First-principles data

formula & symmetry & system & theory & remark & result \\
\hline
Sr2PdIn2 & - & (001) film, about 11 Å thick (on the ordered crystal's own axes), with Ga for the outermost In & DFT-PBEsol & - & work function φ 2.85 eV \\
RuPdSi4 & #166 & - & DFT (LDA) & - & DOS near E_F (about ±0.4 eV) 0.372 states/eV per atom \\
Sc7GaN8 & C2/m & neutral H interstitial, 32-atom cell, from the pure elements & PET-OMat-S (machine-learned potential) & - & energy of formation 0.74 eV \\
(110) RhCo4 surface & #139 & 5.4 Å thick layer & hybrid DFT (HSE06) & - & computed band gap E_g 0.00 eV \\
lacroixite (NaAlPO4F) & - & - & hybrid DFT (HSE06) & - & cell parameter a 6.439 Å; unit cell dimension b 8.234 Å; c-axis lattice parameter 6.918 Å \\
Fe8Ni & I4/mmm & - & DFT (r2SCAN) & - & average volume per atom 11.6 A^3/atom \\
K2B4BiPO12 & #2 & - & SevenNet-0 (machine-learned potential) & - & modulus of rigidity (Hill average) 33.10 GPa; aggregate Young's modulus Y (VRH) 82.07 GPa; ω_max(Γ) of the simulation cell 1314 cm-1; mixing energy relative to KB2BiO6 and KB2PO6 in the R-3 structure 12.38 meV/atom; ν_H 0.240; polycrystalline longitudinal sound velocity 5.101 km s⁻¹ \\
Sr4PdZn3 & #25 & - & HSE12s & - & DOS near E_F (about ±0.4 eV) 0.606 states/eV per atom \\
W5Cr & #12 & - & MACE-MPA-0 (machine-learned potential) & - & enthalpy of formation 0.04 eV per atom \\
h-YInO3 & - & molybdenum at the indium position, 1 of 6 replaced & r2SCAN+D3(BJ) & - & total magnetization of the cell 1 μB \\
Mn2FeAl & #216 & - & r2SCAN+rVV10 & - & DOS near E_F (about ±0.4 eV) 0.925 states/eV per atom; spin polarization around the Fermi energy -53.83 % \\
(110) Nb2W2Mo surface & #42 & 9.1 Å thick layer & hybrid DFT (HSE06) & - & computed band gap E_g 0.00 eV \\
NaScS2 & R-3m & (11-20) surface, 3.7 Å film & hybrid DFT (HSE06) & - & computed min. direct gap 3.987 eV \\
CaLaCo4P4 & P4/mmm & (101) surface, 7.1 Å film & DFT (r2SCAN) & - & γ_surf 1.27 J/m^2 \\
Ba3Au & R-3m & - & PET-OMAD-S (machine-learned potential) & without LO-TO splitting & top zone-centre optical mode 86 cm-1 \\
stannite Cu2ZnSnS4 & - & bismuth at the copper position, 1 of 10 replaced & optB86b-vdW & doubtful: it includes the strain energy of another functional's geometry & energy of substitution 2.35 eV \\